First-principles data

Crystal & Space group & Case & Theory & Remark & Result \\
\hline
ZnFr2Te2 & No. 15 & As_Te, 1 in 12 & DFT-LDA & - & net spin moment of the cell 1.002 μB; largest spin moment on one atom 0.291 μB \\
Cu2PdSc2 & No. 139 & - & DFT (r2SCAN) & - & volume 16 Å³/atom \\
Ba2Cu4SnGe3 & C222 & Bi substituting for Ge (4-fold site), 1 in 9 & hybrid DFT (HSE06) & - & substitution energy -0.3 eV \\
SnPb5SeS5 & No. 6 & - & DFT (PBEsol) & - & volume 26 Å³/atom \\
SrAg2Bi2 & P4/nmm & (100) surface, 9.5 Å film & hybrid DFT (HSE06) & - & calculated band gap 0.0 eV \\
Rh3Ni2CuAl6 & C2/m & (001) surface, 12.4 Å film & hybrid DFT (HSE06) & doubtful: it includes the strain energy of another functional's geometry & surface energy 1.7 J/m2 \\
Ga2AlLi3O6 & No. 12 & Pb_Li (site 2 of 2), 1 in 12 & hybrid DFT (HSE06) & doubtful: it includes the strain energy of another functional's geometry & substitution energy 8.8 eV \\
BeZn3Se4 & P-43m & - & HISS & - & calculated widest gap near the Fermi level 3.472 eV; calculated gap between filled and empty levels 3.472 eV \\
Y3Rh2PdIn3 & P-62m & - & DFT (PBEsol) & - & formation energy -0.8 eV/atom \\
(001)-oriented Ag2K2GeS4 surface & No. 70 & 15.5 Å film & hybrid DFT (HSE06) & - & electron affinity 2.5 eV \\
Co2MoNbTa2 & No. 42 & - & r2SCAN+rVV10 & - & density of states within about 0.4 eV of the Fermi level 0.880 states/eV per atom \\
(10-10)-oriented Sn2IrLa6 surface & No. 189 & 22.0 Å film & HISS & - & work function 2.5 eV \\
RbTlIn2I2Cl2 & P2/m & - & hybrid DFT (HSE06) & - & calculated band gap 2.8 eV \\
CdRb2FCl3 & No. 71 & Na_Rb, 1 in 10 & DD-RSH-CAM & - & calculated widest gap near the Fermi level 7.360 eV; calculated gap between filled and empty levels 7.360 eV \\
(010)-oriented iridium diphosphide surface & No. 14 & 5.8 Å film & HISS & - & electron affinity 4.7 eV \\
Ge6S3SeTe2 & No. 6 & - & TASK & - & calculated widest gap near the Fermi level 0.767 eV; calculated gap between filled and empty levels 0.767 eV \\
In4Rh6TiHf & No. 38 & - & DFT (r2SCAN) & - & volume 16 Å³/atom \\
rock-salt scandium monosulfide & - & Zn_Sc, 12.5% Zn & DFT (r2SCAN) & - & density of states within about 0.4 eV of the Fermi level 0.595 states/eV per atom \\
Ni8Ge3Si & No. 44 & neutral Vac_Ni (site 2 of 5), 36-atom cell & DFT (r2SCAN) & - & mean outward shift of the defect site's first shell of neighbours -0.082 Å; largest shift of a host atom 0.312 Å \\
Al4PAs3 & No. 156 & - & DFT (PBEsol) & - & lowest optical phonon at the zone centre (negative if imaginary) 57.34 cm⁻¹ \\
(11-20)-oriented InKO2 surface & No. 194 & 6.6 Å film & DFT (r2SCAN) & - & electron affinity 2.1 eV \\
Ir5Zr & No. 10 & - & DFT (PBEsol) & - & bulk modulus 318 GPa \\
AuPtW & No. 129 & - & BLYP & - & density of states within about 0.2 eV of the Fermi level 0.428 states/eV per atom \\
TaCaN2 & No. 166 & - & DFT (r2SCAN) & - & density of states within about 0.4 eV of the Fermi level 0.313 states/eV per atom \\